Calculated properties

| Crystal | Symmetry | Case | Functional | Remark | Average electron effective mass [mₑ] |
|---|---|---|---|---|---|
| MgCdZn$_2$O$_4$ | No. 156 | - | LDA | - | 0.15 |
| Li$_8$SnO$_6$ | No. 148 | - | GGA-PBEsol | - | 0.61 |
| cubic perovskite CsPbCl$_3$ | - | - | GGA-PBEsol | - | 0.25 |
| MgZn$_2$O$_3$ | No. 156 | (10-10)-plane biaxial strain: +1.5% | GGA-PBEsol | - | 0.22 |
| 3C-GeC | - | (001)-plane biaxial strain: +1% | GFN1-xTB (tight binding) | - | 0.34 |
| Na3H6TaO7 | R3 | - | GGA-PBEsol | - | 0.53 |
| SnGe$_2$O$_6$ | No. 21 | under an applied pressure of 4 GPa | r²SCAN | - | 0.42 |
| Si2N2O | Cmc21 | - | GGA-PBEsol | - | 0.46 |
| GeSi$_3$C$_4$ | No. 156 | uniaxial strain ∥ [0001]: +1.5%, transverse dimensions constant | WC | - | 0.35 |
| Mg$_2$Cd$_6$S$_3$Se$_5$ | No. 8 | (001)-plane biaxial strain: +1% | r²SCAN | - | 0.15 |
| MgZnGe$_2$O$_6$ | No. 146 | - | GGA-PBEsol | - | 0.28 |
| LaYCr$_2$O$_6$ | No. 146 | - | r²SCAN+rVV10 | doubtful | 1.00 |
| AlNbO$_4$ | No. 60 | (001)-plane biaxial strain: +2.4% | LDA | - | 1.05 |
| CdNiSi$_2$O$_6$ | No. 15 | - | GGA-PBEsol | - | 2.86 |
| Rb$_2$Ge$_2$Br$_3$I$_3$ | No. 8 | - | GGA-PBEsol | - | 0.10 |
| MgZnO$_2$ | No. 26 | uniaxial strain ε = -1.6% along [100] | GGA-PBEsol | - | 0.27 |